We ran r2SCAN+rVV10 on Na2GaAlSe4 (space group I-4) and found that its VB1–VB2 splitting is 0.45 eV.